According to vdW-DF-cx, CaAu2 (space group Imma, orthorhombic) has a D(E) averaged from about 0.4 eV below to about 0.4 eV above EF of 0.328 states/eV per atom.
At the r²SCAN level, the Ti_Sc defect in rock-salt scandium nitride (space group Fm-3m, cubic) (1 in 16) shows a D(E) averaged from about 0.4 eV below to about 0.4 eV above EF of 0.083 states/eV per atom.
According to HISS+SOC, the Zr_La defect in La2RuNi3 (space group R-3m, rhombohedral) (1 in 8) has a D(E) averaged from about 0.4 eV below to about 0.4 eV above EF of 0.505 states/eV per atom.
According to HSE, the Si_Bi defect (8-fold site) in RuBi2O6 (space group C2/m, monoclinic) (1 in 8) has a D(E) averaged from about 0.4 eV below to about 0.4 eV above EF of 0.126 states/eV per atom.
At the rVV10 level, the Sb_Te defect (4-fold site) in TaTe2Br2 (space group C2/m, monoclinic) (1 in 16) shows a D(E) averaged from about 0.4 eV below to about 0.4 eV above EF of 0.338 states/eV per atom.
At the AM05 level, the Cs_Ba defect (site 1 of 2) in Ba3InSb2O9 (space group P-3m1, trigonal) (11.1% Cs) shows a D(E) averaged from about 0.4 eV below to about 0.4 eV above EF of 0.043 states/eV per atom.
According to r2SCAN+SOC, the Ag_Pt defect in Pt2CuIn4 (space group R-3m, rhombohedral) (1 in 8) has a D(E) averaged from about 0.4 eV below to about 0.4 eV above EF of 0.416 states/eV per atom.
At the DFT-LDA level, Pt2B (space group P6_3/mmc, hexagonal) shows a D(E) averaged from about 0.4 eV below to about 0.4 eV above EF of 0.507 states/eV per atom.